## C-type Dy2O3, Co on Dy's site, on the 8a site with 6 O neighbours at a mean 2.28 Å
hybrid DFT (HSE06) results
distance from the Co atom to its nearest neighbour, O (charge -1): 2.18 Å
displacement of the Co atom from the lattice site (charge -1): 0.04 Å
distance from the Co atom to its nearest neighbour, O (charge -2): 2.10 Å
displacement of the Co atom from the lattice site (charge -2): 0.66 Å